Relaxed structures from a DFT study of the N vacancy at the threading edge (a-type) dislocation in GaN (P63mc)

They can include metastable forms and reference structures, such as a clean host or a free molecule. Learned potentials proposed many of the starting structures, and made any amorphous part.

The defect in the dipole's cell (Ga340N339, charge -2, net moment 1 μB), relaxed in r2SCAN:
679
Lattice="27.1075 0 -0.0001 1.6682 27.6389 -0.0003 0 0 10.3674" pbc="T T T"
Ga 19.445 0.138 0
Ga 16.074 0.295 0.005
Ga 26.219 0.366 0
Ga 12.669 0.522 0.004
Ga 2.524 0.557 0.002
Ga 5.92 0.709 0.003
Ga 9.28 0.699 0.003
Ga 17.824 2.924 0
Ga 21.127 2.875 -0.001
Ga 0.72 3.103 0
Ga 14.475 3.079 0.001
Ga 4.143 3.304 0.001
Ga 11.067 3.299 0.001
Ga 7.608 3.472 0.003
Ga 27.389 8.537 -0.001
Ga 14.951 8.569 -0.001
Ga 3.317 8.744 0
Ga 11.938 8.774 -0.001
Ga 6.097 14.619 -0.001
Ga 9.169 14.632 -0.001
Ga 4.55 17.342 0.001
Ga 7.634 17.407 0.002
Ga 10.719 17.37 0.001
Ga 2.937 20.057 0
Ga 12.325 20.103 0.002
Ga 6.062 20.152 0.002
Ga 9.2 20.168 0.003
Ga 20.637 22.129 0.033
Ga 14.064 22.792 -0.001
Ga 4.389 22.85 -0.001
Ga 7.618 22.912 0.001
Ga 10.842 22.893 0.001
Ga 22.768 24.962 0.002
Ga 19.342 25.108 0.01
Ga 15.918 25.393 0.001
Ga 2.594 25.464 -0.001
Ga 5.944 25.6 0.001
Ga 9.255 25.639 0.002
Ga 12.565 25.568 0.001
N 18.032 8.443 1.947
N 21.156 8.386 1.946
N 24.287 8.42 1.947
N 27.395 8.547 1.947
N 14.943 8.583 1.948
N 3.324 8.764 1.94
N 11.925 8.796 1.939
N 6.149 9.168 1.893
N 9.108 9.188 1.891
N 19.638 11.202 1.934
N 22.698 11.181 1.934
N 16.606 11.338 1.939
N 25.744 11.285 1.938
N 1.64 11.49 1.939
N 13.615 11.543 1.939
N 4.575 11.794 1.926
N 10.682 11.822 1.925
N 7.627 11.928 1.921
N 21.175 13.951 1.912
N 24.19 14.021 1.924
N 18.171 14.088 1.925
N 27.18 14.224 1.934
N 15.193 14.304 1.935
N 3.043 14.482 1.935
N 12.218 14.524 1.936
N 6.088 14.635 1.935
N 9.172 14.647 1.935
N 19.71 16.816 1.904
N 22.665 16.751 1.905
N 25.623 16.939 1.916
N 16.764 17.061 1.922
N 1.494 17.195 1.935
N 13.77 17.256 1.937
N 4.542 17.354 1.94
N 7.631 17.416 1.942
N 10.721 17.382 1.941
N 23.881 19.598 1.906
N 18.537 19.768 1.924
N 26.927 19.891 1.932
N 15.441 19.973 1.94
N 2.923 20.06 1.944
N 12.332 20.107 1.947
N 6.056 20.154 1.948
N 9.199 20.169 1.949
N 20.601 22.324 1.945
N 25.007 22.507 1.926
N 17.307 22.601 1.95
N 28.259 22.703 1.946
N 19.451 0.128 1.971
N 22.799 0.143 1.969
N 16.063 0.286 1.971
N 26.224 0.334 1.964
N 2.526 0.525 1.965
N 12.662 0.498 1.968
N 5.918 0.689 1.971
N 9.275 0.682 1.972
N 17.825 2.91 1.966
N 21.13 2.864 1.964
N 24.448 2.916 1.964
N 0.724 3.074 1.964
N 14.469 3.061 1.967
N 4.143 3.272 1.97
N 11.062 3.271 1.972
N 7.605 3.464 1.984
N 19.519 5.623 1.958
N 22.766 5.618 1.958
N 16.261 5.708 1.961
N 26.039 5.695 1.96
N 2.262 5.859 1.964
N 12.951 5.874 1.966
N 5.683 6.131 1.976
N 9.537 6.151 1.977
N 4.387 22.838 1.952
N 14.065 22.782 1.954
N 7.616 22.903 1.955
N 10.839 22.885 1.956
N 22.808 24.957 1.98
N 19.308 25.141 1.975
N 26.31 25.235 1.961
N 2.599 25.434 1.959
N 15.901 25.373 1.963
N 5.943 25.579 1.962
N 9.25 25.624 1.964
N 12.557 25.551 1.963
Ga 21.166 15.778 2.548
Ga 22.355 18.597 2.548
Ga 20.006 18.687 2.544
Ga 19.468 1.978 2.593
Ga 22.789 1.995 2.592
Ga 16.118 2.121 2.595
Ga 26.17 2.165 2.594
Ga 12.728 2.333 2.598
Ga 2.471 2.358 2.597
Ga 5.903 2.543 2.601
Ga 9.307 2.536 2.601
Ga 21.139 4.707 2.592
Ga 17.871 4.753 2.593
Ga 24.414 4.759 2.592
Ga 0.632 4.905 2.594
Ga 14.568 4.896 2.594
Ga 4.029 5.103 2.6
Ga 11.186 5.105 2.6
Ga 7.606 5.324 2.638
Ga 16.44 7.549 2.593
Ga 19.576 7.467 2.592
Ga 22.73 7.461 2.591
Ga 25.881 7.535 2.593
Ga 1.893 7.68 2.596
Ga 13.345 7.698 2.596
Ga 4.92 7.89 2.597
Ga 10.335 7.909 2.596
Ga 21.161 10.227 2.587
Ga 18.085 10.286 2.589
Ga 24.247 10.261 2.589
Ga 15.048 10.429 2.591
Ga 27.306 10.389 2.592
Ga 3.209 10.603 2.591
Ga 12.053 10.638 2.59
Ga 6.131 10.959 2.591
Ga 9.133 10.975 2.59
Ga 19.641 13.039 2.578
Ga 22.695 13.015 2.579
Ga 25.733 13.124 2.584
Ga 16.628 13.185 2.583
Ga 1.629 13.332 2.588
Ga 13.643 13.391 2.587
Ga 4.601 13.607 2.592
Ga 10.669 13.635 2.592
Ga 7.634 13.727 2.593
Ga 18.186 15.937 2.567
Ga 24.177 15.856 2.569
Ga 27.175 16.063 2.584
Ga 15.219 16.156 2.584
Ga 3.056 16.311 2.59
Ga 12.219 16.354 2.591
Ga 6.1 16.453 2.593
Ga 9.171 16.466 2.593
Ga 25.494 18.75 2.567
Ga 16.936 18.904 2.567
Ga 1.417 19.028 2.584
Ga 13.858 19.092 2.586
Ga 4.512 19.183 2.59
Ga 7.633 19.244 2.592
Ga 10.755 19.212 2.591
Ga 18.926 21.595 2.553
Ga 26.715 21.712 2.583
Ga 15.653 21.801 2.583
Ga 2.804 21.888 2.587
Ga 12.433 21.939 2.589
Ga 6.017 21.985 2.59
Ga 9.226 22.002 2.591
Ga 20.967 24.063 2.586
Ga 24.629 24.303 2.588
Ga 17.551 24.41 2.585
Ga 28.057 24.521 2.587
Ga 14.195 24.61 2.589
Ga 4.302 24.668 2.589
Ga 7.607 24.739 2.591
Ga 10.891 24.72 2.591
Ga 22.78 26.836 2.59
Ga 19.391 26.965 2.593
Ga 26.219 27.062 2.59
Ga 15.99 27.199 2.594
Ga 2.528 27.261 2.592
Ga 5.919 27.418 2.593
Ga 12.606 27.39 2.594
Ga 9.265 27.467 2.594
Ga 7.634 8.449 2.72
Ga 23.733 21.308 2.681
N 16.447 7.543 4.539
N 19.579 7.464 4.54
N 22.73 7.46 4.539
N 25.877 7.532 4.538
N 1.878 7.671 4.534
N 13.364 7.684 4.535
N 4.889 7.866 4.526
N 10.371 7.881 4.525
N 7.637 8.157 4.513
N 21.162 10.212 4.53
N 24.254 10.245 4.531
N 18.079 10.267 4.531
N 15.039 10.406 4.533
N 27.317 10.368 4.532
N 3.223 10.581 4.53
N 12.043 10.615 4.53
N 6.148 10.915 4.509
N 9.12 10.932 4.508
N 19.633 13.012 4.517
N 22.702 12.991 4.517
N 25.755 13.095 4.523
N 16.609 13.154 4.524
N 1.655 13.303 4.529
N 13.622 13.361 4.53
N 4.622 13.58 4.524
N 10.651 13.607 4.524
N 7.636 13.703 4.521
N 21.167 15.744 4.481
N 24.215 15.814 4.5
N 18.157 15.894 4.503
N 27.21 16.027 4.523
N 15.191 16.119 4.527
N 3.08 16.286 4.529
N 12.199 16.328 4.531
N 6.11 16.435 4.53
N 9.164 16.448 4.531
N 22.621 18.529 4.517
N 19.766 18.627 4.528
N 25.606 18.724 4.492
N 16.825 18.87 4.505
N 1.464 19.01 4.527
N 13.812 19.072 4.531
N 4.53 19.172 4.535
N 7.633 19.235 4.538
N 10.737 19.199 4.537
N 23.633 21.367 4.516
N 18.796 21.589 4.51
N 26.724 21.718 4.537
N 15.617 21.803 4.542
N 2.813 21.893 4.542
N 12.419 21.942 4.546
N 6.019 21.99 4.545
N 9.221 22.006 4.546
N 19.467 2.01 4.56
N 22.796 2.025 4.558
N 16.115 2.154 4.559
N 26.175 2.202 4.555
N 2.473 2.394 4.559
N 12.722 2.368 4.562
N 5.904 2.568 4.57
N 9.302 2.561 4.571
N 21.141 4.723 4.551
N 17.873 4.77 4.552
N 24.416 4.778 4.551
N 0.63 4.93 4.552
N 14.572 4.916 4.554
N 4.025 5.131 4.562
N 11.188 5.132 4.564
N 7.605 5.335 4.596
N 21.002 24.144 4.564
N 24.643 24.342 4.554
N 17.54 24.461 4.555
N 28.062 24.549 4.551
N 14.185 24.638 4.553
N 4.305 24.691 4.552
N 10.886 24.738 4.553
N 7.606 24.756 4.553
N 22.788 26.878 4.567
N 19.392 27.008 4.563
N 26.228 27.107 4.555
N 15.981 27.242 4.559
N 2.533 27.299 4.555
N 5.922 27.447 4.559
N 12.599 27.42 4.561
N 9.262 27.491 4.56
Ga 22.66 16.737 5.135
Ga 19.716 16.818 5.137
Ga 24.024 19.613 5.127
Ga 18.406 19.78 5.15
Ga 19.445 0.143 5.185
Ga 22.792 0.164 5.182
Ga 16.071 0.302 5.188
Ga 26.219 0.366 5.184
Ga 12.669 0.523 5.187
Ga 2.524 0.556 5.185
Ga 5.92 0.708 5.186
Ga 9.28 0.698 5.187
Ga 17.824 2.926 5.184
Ga 21.128 2.877 5.182
Ga 24.446 2.937 5.182
Ga 0.72 3.103 5.183
Ga 14.475 3.081 5.185
Ga 4.143 3.304 5.184
Ga 11.067 3.299 5.185
Ga 7.608 3.472 5.187
Ga 19.521 5.629 5.181
Ga 22.763 5.627 5.18
Ga 16.267 5.715 5.18
Ga 26.033 5.707 5.179
Ga 2.254 5.871 5.176
Ga 12.962 5.882 5.176
Ga 5.686 6.155 5.173
Ga 9.54 6.177 5.173
Ga 18.035 8.437 5.181
Ga 21.155 8.385 5.18
Ga 24.284 8.417 5.181
Ga 27.39 8.536 5.182
Ga 14.951 8.569 5.183
Ga 3.317 8.744 5.183
Ga 11.938 8.774 5.183
Ga 6.182 9.113 5.164
Ga 9.081 9.133 5.162
Ga 19.635 11.197 5.176
Ga 22.697 11.177 5.176
Ga 16.603 11.326 5.178
Ga 25.748 11.272 5.179
Ga 1.649 11.469 5.18
Ga 13.611 11.523 5.18
Ga 4.595 11.768 5.178
Ga 10.668 11.795 5.178
Ga 7.63 11.905 5.177
Ga 21.171 13.958 5.165
Ga 24.196 14.01 5.17
Ga 18.166 14.082 5.168
Ga 27.193 14.2 5.176
Ga 15.186 14.284 5.175
Ga 3.06 14.46 5.181
Ga 12.207 14.503 5.181
Ga 6.097 14.62 5.182
Ga 9.169 14.632 5.182
Ga 25.633 16.918 5.167
Ga 16.763 17.044 5.169
Ga 1.506 17.176 5.177
Ga 13.766 17.239 5.18
Ga 4.551 17.342 5.183
Ga 7.634 17.408 5.185
Ga 10.719 17.37 5.184
Ga 26.969 19.883 5.169
Ga 15.408 19.966 5.175
Ga 2.939 20.056 5.18
Ga 12.324 20.102 5.183
Ga 6.062 20.152 5.184
Ga 9.2 20.168 5.185
Ga 20.548 22.281 5.249
Ga 24.979 22.509 5.155
Ga 17.309 22.621 5.184
Ga 28.252 22.714 5.173
Ga 14.072 22.791 5.182
Ga 4.386 22.85 5.182
Ga 7.618 22.912 5.184
Ga 10.845 22.892 5.184
Ga 22.771 24.973 5.189
Ga 19.332 25.138 5.201
Ga 26.293 25.268 5.183
Ga 15.917 25.395 5.187
Ga 2.592 25.462 5.183
Ga 5.943 25.599 5.184
Ga 9.255 25.639 5.185
Ga 12.566 25.567 5.185
Ga 21.236 19.6 5.345
N 24.088 19.57 7.043
N 26.224 0.334 7.147
N 2.526 0.526 7.149
N 17.825 2.912 7.15
N 21.13 2.865 7.147
N 24.448 2.916 7.147
N 0.724 3.073 7.148
N 19.519 5.623 7.142
N 22.766 5.618 7.141
N 16.26 5.708 7.145
N 26.039 5.694 7.143
N 2.263 5.857 7.148
N 12.949 5.875 7.149
N 18.032 8.441 7.131
N 21.156 8.385 7.13
N 24.287 8.418 7.13
N 27.397 8.543 7.13
N 14.942 8.582 7.131
N 3.325 8.762 7.124
N 11.925 8.796 7.123
N 6.149 9.167 7.077
N 9.108 9.187 7.074
N 19.637 11.198 7.117
N 22.698 11.176 7.117
N 16.605 11.334 7.122
N 25.748 11.275 7.121
N 1.643 11.484 7.122
N 13.614 11.541 7.123
N 4.576 11.793 7.11
N 10.682 11.821 7.109
N 7.627 11.928 7.105
N 21.175 13.945 7.098
N 24.203 13.995 7.104
N 18.165 14.076 7.106
N 27.187 14.211 7.116
N 15.191 14.3 7.118
N 3.047 14.478 7.119
N 12.216 14.522 7.119
N 6.089 14.633 7.118
N 9.172 14.646 7.119
N 22.69 16.66 7.056
N 19.703 16.762 7.063
N 25.645 16.92 7.105
N 16.756 17.059 7.112
N 1.507 17.192 7.119
N 13.762 17.254 7.121
N 4.548 17.354 7.124
N 7.632 17.416 7.126
N 10.718 17.381 7.125
N 18.371 19.8 7.081
N 27.003 19.897 7.113
N 15.377 19.982 7.118
N 2.953 20.065 7.124
N 12.309 20.111 7.128
N 6.065 20.156 7.13
N 9.194 20.171 7.131
N 20.443 22.438 7.105
N 25.039 22.512 7.102
N 17.267 22.617 7.129
N 28.275 22.71 7.126
N 4.393 22.842 7.135
N 14.047 22.79 7.135
N 7.616 22.906 7.138
N 10.833 22.888 7.138
N 26.31 25.236 7.146
N 2.601 25.437 7.142
N 15.893 25.382 7.147
N 5.944 25.581 7.145
N 9.249 25.626 7.147
N 12.553 25.555 7.147
N 19.451 0.133 7.155
N 22.8 0.144 7.153
N 16.056 0.299 7.154
N 12.659 0.502 7.152
N 5.918 0.69 7.155
N 9.274 0.684 7.156
N 14.467 3.065 7.151
N 4.144 3.272 7.153
N 11.061 3.273 7.155
N 7.605 3.465 7.168
N 5.684 6.13 7.16
N 9.537 6.152 7.161
N 22.804 24.958 7.165
N 19.289 25.178 7.163
N 21.259 19.516 7.259
Ga 22.698 18.439 7.706
Ga 19.704 18.576 7.701
Ga 19.469 1.982 7.778
Ga 22.789 1.996 7.776
Ga 16.114 2.129 7.78
Ga 26.17 2.166 7.777
Ga 12.726 2.336 7.782
Ga 2.471 2.359 7.781
Ga 5.903 2.543 7.785
Ga 9.306 2.537 7.785
Ga 21.139 4.708 7.776
Ga 17.872 4.754 7.776
Ga 24.414 4.759 7.775
Ga 0.632 4.904 7.777
Ga 14.567 4.899 7.778
Ga 4.029 5.102 7.783
Ga 11.185 5.106 7.784
Ga 7.606 5.324 7.822
Ga 16.44 7.549 7.777
Ga 19.576 7.466 7.775
Ga 22.73 7.46 7.775
Ga 25.882 7.533 7.777
Ga 1.895 7.678 7.779
Ga 13.344 7.698 7.779
Ga 4.921 7.889 7.781
Ga 10.335 7.909 7.78
Ga 21.161 10.225 7.771
Ga 18.084 10.284 7.773
Ga 24.248 10.257 7.773
Ga 15.046 10.427 7.775
Ga 27.31 10.383 7.776
Ga 3.212 10.6 7.775
Ga 12.052 10.637 7.774
Ga 6.132 10.958 7.775
Ga 9.133 10.974 7.774
Ga 19.639 13.033 7.763
Ga 22.696 13.007 7.763
Ga 25.744 13.107 7.77
Ga 16.623 13.177 7.769
Ga 1.636 13.325 7.772
Ga 13.64 13.389 7.771
Ga 4.605 13.605 7.776
Ga 10.667 13.633 7.776
Ga 7.635 13.726 7.776
Ga 21.168 15.764 7.751
Ga 24.211 15.81 7.764
Ga 18.167 15.91 7.76
Ga 27.197 16.045 7.767
Ga 15.209 16.15 7.766
Ga 3.066 16.306 7.774
Ga 12.214 16.351 7.775
Ga 6.104 16.451 7.777
Ga 9.17 16.464 7.777
Ga 25.621 18.733 7.776
Ga 16.837 18.912 7.771
Ga 1.467 19.026 7.772
Ga 13.819 19.091 7.774
Ga 4.529 19.182 7.775
Ga 7.635 19.243 7.777
Ga 10.743 19.211 7.776
Ga 23.84 21.242 7.844
Ga 18.859 21.591 7.76
Ga 26.746 21.715 7.766
Ga 15.626 21.807 7.766
Ga 2.815 21.89 7.769
Ga 12.423 21.941 7.772
Ga 6.02 21.986 7.773
Ga 9.224 22.003 7.774
Ga 20.945 24.098 7.8
Ga 24.629 24.296 7.775
Ga 17.543 24.419 7.77
Ga 28.061 24.524 7.77
Ga 14.19 24.615 7.773
Ga 4.304 24.671 7.773
Ga 7.607 24.74 7.775
Ga 10.889 24.722 7.775
Ga 22.78 26.838 7.775
Ga 19.382 26.987 7.785
Ga 26.219 27.063 7.774
Ga 15.986 27.205 7.779
Ga 2.529 27.263 7.776
Ga 5.92 27.42 7.777
Ga 12.605 27.393 7.778
Ga 9.264 27.469 7.778
Ga 7.635 8.447 7.904
N 22.644 18.511 9.626
N 19.748 18.598 9.627
Ga 21.251 19.879 9.601
N 19.468 2.007 9.744
N 22.796 2.024 9.742
N 16.116 2.15 9.745
N 26.175 2.202 9.738
N 2.474 2.394 9.743
N 12.723 2.368 9.746
N 21.141 4.722 9.735
N 17.873 4.769 9.736
N 24.416 4.778 9.734
N 0.63 4.93 9.736
N 14.573 4.915 9.738
N 4.025 5.131 9.746
N 11.188 5.132 9.748
N 16.448 7.542 9.723
N 19.579 7.463 9.724
N 22.73 7.46 9.723
N 25.877 7.532 9.722
N 1.878 7.672 9.719
N 13.364 7.684 9.719
N 4.889 7.866 9.709
N 10.371 7.881 9.709
N 7.637 8.157 9.697
N 21.162 10.211 9.714
N 24.253 10.245 9.715
N 18.08 10.267 9.715
N 15.04 10.406 9.717
N 27.316 10.369 9.717
N 3.223 10.581 9.714
N 12.043 10.614 9.714
N 6.148 10.915 9.693
N 9.12 10.932 9.691
N 19.633 13.012 9.7
N 22.702 12.991 9.7
N 25.752 13.098 9.709
N 16.611 13.155 9.709
N 1.655 13.303 9.713
N 13.622 13.361 9.714
N 4.622 13.58 9.708
N 10.652 13.607 9.708
N 7.636 13.703 9.705
N 21.168 15.75 9.678
N 24.199 15.822 9.695
N 18.17 15.897 9.694
N 27.209 16.025 9.706
N 15.192 16.117 9.709
N 3.079 16.286 9.713
N 12.199 16.328 9.715
N 6.109 16.435 9.715
N 9.165 16.448 9.715
N 25.597 18.728 9.709
N 16.832 18.872 9.714
N 1.464 19.01 9.716
N 13.813 19.072 9.72
N 4.53 19.172 9.721
N 7.633 19.235 9.723
N 10.737 19.199 9.723
N 23.71 21.341 9.661
N 18.748 21.58 9.712
N 26.746 21.722 9.72
N 15.595 21.804 9.725
N 2.82 21.893 9.726
N 12.412 21.942 9.729
N 6.021 21.99 9.729
N 9.219 22.005 9.73
N 24.647 24.336 9.74
N 17.536 24.458 9.739
N 14.183 24.639 9.738
N 28.066 24.551 9.735
N 4.306 24.691 9.736
N 10.885 24.738 9.738
N 7.606 24.756 9.737
N 26.228 27.107 9.738
N 15.981 27.242 9.744
N 2.534 27.3 9.739
N 5.922 27.447 9.743
N 12.598 27.421 9.745
N 9.262 27.491 9.744
N 5.904 2.568 9.754
N 9.302 2.562 9.755
N 7.605 5.336 9.78
N 21.009 24.113 9.767
N 22.789 26.873 9.751
N 19.394 26.998 9.754
Ga 6.182 9.113 10.348
Ga 9.081 9.133 10.346
Ga 21.171 13.959 10.349
Ga 19.729 16.843 10.348
Ga 24.996 22.504 10.337
Ga 22.792 0.161 10.366
Ga 24.446 2.937 10.366
Ga 19.52 5.629 10.365
Ga 22.763 5.626 10.364
Ga 16.268 5.714 10.364
Ga 26.032 5.707 10.363
Ga 2.253 5.872 10.36
Ga 12.962 5.881 10.36
Ga 5.686 6.156 10.357
Ga 9.54 6.177 10.357
Ga 18.036 8.437 10.365
Ga 21.155 8.385 10.364
Ga 24.283 8.417 10.365
Ga 19.635 11.198 10.36
Ga 22.697 11.178 10.361
Ga 16.604 11.327 10.363
Ga 25.747 11.274 10.364
Ga 1.649 11.469 10.365
Ga 13.611 11.522 10.364
Ga 4.595 11.768 10.363
Ga 10.668 11.795 10.362
Ga 7.63 11.905 10.361
Ga 24.19 14.016 10.358
Ga 18.169 14.086 10.356
Ga 27.192 14.2 10.362
Ga 15.187 14.283 10.36
Ga 3.06 14.46 10.365
Ga 12.208 14.503 10.365
Ga 22.642 16.765 10.356
Ga 25.63 16.914 10.352
Ga 16.766 17.04 10.352
Ga 1.504 17.175 10.363
Ga 13.768 17.238 10.365
Ga 23.983 19.607 10.352
Ga 18.451 19.766 10.353
Ga 26.964 19.888 10.358
Ga 15.413 19.97 10.366
Ga 17.296 22.613 10.362
Ga 28.262 22.716 10.36
Ga 26.295 25.267 10.365
